Computed values

Within DFT-HSE06, the (010) surface of Ga3AlN3P (Cm) (5.0 Å film) is found to have an ionization energy of 5.9 eV.
The (110) surface of InN (F-43m) (10.7 Å film) was studied in PBE+D4, where its ionization energy equals 5.2 eV.